DFT results

formula & symmetry & case & functional & remark & electron effective mass [electron masses] \\
\hline
alpha-SnSe & Pnma & +1.5% uniaxial strain along [100] & optB88-vdW & doubtful: the k-points may have missed a band edge, or a crossing of bands & 0.23 \\
SnHf$_3$O$_8$ & Pmm2, orthorhombic & +1% uniaxial strain along [100] & DFT-PBE & - & 0.45 \\